## orthorhombic WMo$_3$S$_8$ (Imm2), [001] axis strained uniaxially by -1%
TPSS results
calculated smallest direct gap: 1.600 eV